First-principles data

compound; symmetry; system; functional; remark; result
indium phosphide; -; Pt dopant on an In site (PtIn), -1 charge state, excluding phonon scattering by free carriers; r2SCAN + T-matrix and Boltzmann transport; "this method missed its lab check on dopants that give free carriers; the defect's scattering is probably a little low; rough, as its electronic state depends on the k-points"; "κph (T = 300 K, n_def = 1 × 10¹⁷ cm⁻³) 63.5 W/m·K; lattice component of the thermal conductivity at 300 K with 1 × 10¹⁸ defects per cm³ 58.3 W/m·K; 300 K lattice thermal conductivity at a defect density of 1E19 cm-3 40.1 W/m·K; lattice heat conductivity for 1 × 10²⁰ defects per cubic centimetre at 300 K 19.5 W/m·K; phononic thermal conductivity at 300 K with 1 × 10²¹ defects per cubic centimetre 7.88 W/m·K"
Si(100)-(2×1), with one H on each dimer atom; -; etch step (*Si)2(*SiH)SiH + H2O2(g) → (*Si)(*SiH)SiH(OH) + *Si(OH) (H2O2 breaking the Si-Si back bond), 1.18 nm² cell; rev-vdW-DF2//r2SCAN+rVV10; not checked against measurements; "adsorption energy of the unreacted molecule (negative = exothermic) -0.27 eV; ΔE_rxn (separated reactants → product) -3.87 eV"
gas-phase reaction Co(Me-amd)2 → Co(Me-amd) + Me-amd; -; Me-amd: N,N'-dimethylacetamidinate; optB88-vdW//PBE0-D3(BJ); "not checked against measurements; a ground state's spin is unsure"; 298 K enthalpy of reaction 348.2 kJ mol⁻¹
gas-phase dissociative electron attachment e⁻ + Ti(vinyl)Cl3 → Ti(vinyl)Cl2 + Cl⁻; -; -; B2GP-PLYP-D3(BJ)//ωB97X-D3(BJ); not checked against measurements; thermochemical onset at 0 K 0.66 eV
first transition state in the aqueous cleavage of the Si-O bond of Si(OH)-O at a corner of the cage Si4O6, whose other corners bear H (a cluster model of SiO2) by F⁻; -; "3 further explicit waters, etchant at 1 mol/L, associative path; at this point: Si-F forms"; B3LYP-D4/C-PCM; -; "Si-O bond distance (bond to the leaving group) 1.660 Å; magnitude of the imaginary frequency ν‡ 157 cm-1; Si···F distance for the bond being formed 2.416 Å; entering group–reaction centre–leaving group angle 81 degrees"
the aqueous conversion of [Ge(C2H4NO2)(OH)3(H2O)] (distorted octahedral, singlet, ligand bound by 1 amine N and 1 carboxyl O) to [Ge(C2H4NO2)(OH)3] (trigonal bipyramidal, singlet, ligand bound by 1 amine N and 1 carboxyl O); -; "balanced by liquid water; ligand, in any protonation state: glycinate"; ωB97M-V/SMD//B3LYP-D4 with no outer waters; not checked against measurements; standard free energy change ΔG° at 25 °C -12.3 kJ mol⁻¹
Mo; Im-3m; Mo vacancy; RPBE; the same calculation in r2SCAN missed its lab check on diffusion in compounds, but not in pure metals; defect formation energy, ΔEf 2.79 eV
isolated Cu adatom on Cu(111) with 0.25 ML of Ti substituted into the surface layer; -; -; transition-state theory on PBEsol with r2SCAN+rVV10's prefactor; "not checked against measurements; the added element's arrangement is assumed; the prefactor is assumed, and may be tenfold off"; "adatom-surface atom exchange rate per path at 25 °C 0.16 s⁻¹; adatom-surface atom exchange rate per path at 100 °C 74 s⁻¹; adatom-surface atom exchange rate per path at 250 °C 79000 s⁻¹; adatom-surface atom exchange rate per path at 400 °C 3.8e+06 s⁻¹"
N on O's site in amorphous InGaZnO4 (cooled at 3 K/ps); -; at an O site originally bonded to Zn at 1.96 Å, Ga at 2.02 Å, In at 2.19 Å, In at 2.26 Å; hybrid DFT (HSE06); "a learned potential made the glass; not checked against measurements, and a related check on crystals missed; one site in one model"; "incorporation energy of ½N2 into the O vacancy (initial charge 0, final charge -1, Fermi energy at the CBM, negative if exothermic) -0.41 eV; incorporation energy of ½N2 into the O vacancy (initial charge +2, final charge -1, Fermi energy at the CBM, negative if exothermic) 0.22 eV"
N-for-O substitution in amorphous Ga-Zn oxide with 1 Ga to every 5 Zn; -; on O site, pre-defect bond distances 1.87 Å to Ga and 2.02/2.03/2.12 Å to Zn, EC − EF = 0, w.r.t. ½N2 and ½O2; DFT (r2SCAN); "a learned potential made the glass; not checked against measurements, and a related check on crystals missed; a single hole may be bound too weakly; one site in one model"; formation energy at charge 0 4.56 eV
MeOH adsorbed on β-Si3N4(0001) with 6.0 OH and 6.0 NH per nm²; -; adsorbed as the whole molecule, 0.67 per square nanometre; r2SCAN+rVV10; the surface is metastable, as it has a lower form; "net Bader charge of the adsorbate 0.03 e; vacuum-level change caused by the adsorbate -0.64 eV"
asymmetric 61.9° grain boundary (1 -5 5)/(-7 -1 1) (Σ17) in L12 Al3Lu; -; -; DFT (r2SCAN); may depend on the cell's size; "excess volume per area, ΔV/A 0.32 Å; nearest-neighbor Al-Al distance (shortest) 2.61 Å; shortest aluminum-lutetium distance 2.79 Å; nearest-neighbor Lu-Lu distance (shortest) 3.71 Å"